DFT results

## antiferrodistortive SrTiO3, titanium-site gold (AuTi), charge 0, spin 1/2, about C1 symmetry, nucleus: Sr with 12 O at 2.62 to 2.97 Å, 3.38 Å from the atom with the most spin
PBEsol on HSE06 geometries results
remark: this charge is never the stable one; some of the distortion may be the host's own
⁸⁷Sr quadrupole coupling e²Qq/h: 9.00 MHz
local spin population from Voronoi analysis: -0.001 electrons

## transition state of the gas-phase oxidative addition Pt(acac)2 + CH3OH → PtH(CH3O)(acac)2, singlet path; acac: acetylacetonate
ωB97X-D3(BJ) results
absolute value of the imaginary frequency: 1291 cm-1
Hirshfeld partial charge summed over the first reactant's atoms: 0.08 e

## BAs (F-43m), in uniaxial strain normal to (100), lateral lattice held
r2SCAN results
remark: on a k-mesh that may miss the band edges
calculated E_g at 33% strain in tension: 0.00 eV
calculated E_g at 36% strain in tension: 0.00 eV
calculated E_g at 39% strain in tension: 0.00 eV

## amorphous In-Ga oxide (In:Ga = 1:2), O atom (bonded to 1 In and 2 Ga; 2.89 Å from the defect) at interstitial H (charge -1; as a hydroxyl; nearest metals Ga at 2.5 Å, In at 2.6 Å, Ga at 2.8 Å, In at 2.9 Å and Ga at 2.9 Å)
r2SCAN results
remark: not checked against measurements; a learned potential made the glass; metals trap two of the electrons, and in HSE06 such forms are almost never as stable as charge +1; includes a lasting rearrangement of the glass; without the cell's charged background, about 0.2 eV higher per unit of positive charge; with the core hole its sign may differ
initial-state O 1s core-level shift (CLS) from the mean O binding energy in the defect-free film: -0.03 eV
initial-state O 1s core-level binding energy shift relative to the same atom in the defect-free structure: -0.07 eV